| formula | case | method | remark | Gibbs energy ΔG at 25 °C of the third intermediate (an adduct) referenced to infinitely separated reactants [kJ mol⁻¹] | TS4 Gibbs energy ΔG referenced to the separate reactants at 25 °C (Si–O bond rupture) [kJ mol⁻¹] | relative free energy of the product complex (PC) at 25 °C, with the sum of the isolated reactants set to zero [kJ mol⁻¹] |
|---|---|---|---|---|---|---|
| gallium silicate model compound SiF3-OGa(OH)2(H2O) undergoing Si–O cleavage by HF combined with H3O⁺ in aqueous medium | 3 additional explicit water molecules, 1 M preassociated etchant, associative pathway | LC-ωPBE-D3(BJ)/SMD//B3LYP-D4 | this method missed its lab check; includes the metal's uptake of water; the metal may hold too few waters; forms with a further bridge, which can be much lower, were left out | -63.3 | -16.7 | -36.4 |